According to r2SCAN+rVV10, cubic Cs2NaEuBr6 [Fm-3m, cubic] has a minimum Eu–Br interatomic distance of 2.82 Å, a minimum Na–Br interatomic distance of 2.83 Å and a minimum Cs–Br interatomic distance of 4.00 Å.

At the r2SCAN+rVV10 shifted to the HSE06 gap level, monoclinic Rb4P2S6 [P2_1/c, monoclinic] shows a RI (long-wavelength limit) of 1.94, an ion-clamped dielectric constant of 3.77, a refractive index at a wavelength of 589 nm of 2.00, a double refraction at long wavelengths of 0.063, a birefringence at 589 nm of 0.068 and a V-number of 21.

At the r2SCAN level, Fe5Co2 [R-3m] shows a bare conduction-electron plasma energy E_p of 6.27 eV, a smallest principal value of unscreened ħω_p of 6.09 eV, a position of the lowest plasmon resonance of 6.98 eV, a −ε_1/ε_2 at 633 nm of 0.08, a fraction of incident sunlight absorbed by an opaque specimen of 38 % and a visible light transmission (VLT) through a 10 nm film of 24 %.

According to r2SCAN, rhombohedral Ba2GaNbO6 [R-3m, rhombohedral] has an electron density-of-states effective mass of 1.9 m_e, an electron effective density of states (Nc) at room temperature of 6.8e+19 per cm³, an energy offset of the second conduction band from the first of 0.19 eV, an effective mass of holes of 3.4 m_e, a valence-band density-of-states effective mass of 2.9 m_e and an effective density of states in the valence band at room temperature of 1.3e+20 per cm³.

According to r2SCAN, monoclinic Ca16Mg12Zn [Cm, monoclinic] has a formation enthalpy of -0.04 eV/atom.

According to r2SCAN, tetragonal Sr2Au3Sn4Bi [P-4m2, tetragonal] has a ρλ along the worst axis of 76.6 ×10⁻¹⁶ Ω m².

According to r2SCAN, the 189Os Mössbauer spectrum of Li4CrOsO6 [C2] has an Os isomer shift relative to a ¹⁸⁹Ir source of -0.11 mm/s.

At the r2SCAN level, orthorhombic NaW2O5(AsO4) [P2_12_12_1, orthorhombic] shows a stiffness coefficient c11 of 125 GPa, a stiffness coefficient c12 of 28.2 GPa, a stiffness coefficient c13 of 27.2 GPa, a stiffness coefficient c22 of 70.5 GPa, a stiffness coefficient c23 of 42.7 GPa and a stiffness coefficient c33 of 61.9 GPa.